Computed values

Ta2TiCsS6(0001) slab (P-62m) | DFT-r2SCAN | electron work function 1.8 eV
Ni4Tb3P4(1 0 7) slab (Immm), ISPIN = 1 | DFT-r2SCAN | electron work function 3.9 eV